Calculated properties

crystal; space group; case; experiment; theory; result
cubic InP; F-43m; +1.5% (001) biaxial strain; unstrained InP (cubic (-43m), F-43m): band gap = 1.35 eV; GW (G₀W₀@LDA); theoretical direct band gap 1.069 eV
delta-Al3Ni2; P-3m1; P = 4 GPa; -; PBEsol; "ρph(300 K) in the ab plane 4.351 micro-ohm cm; 300 K lattice-scattering resistivity along c 6.105 micro-ohm cm; electron-phonon interaction constant lambda 0.131; electron mean free path at 300 K 30.20 nm"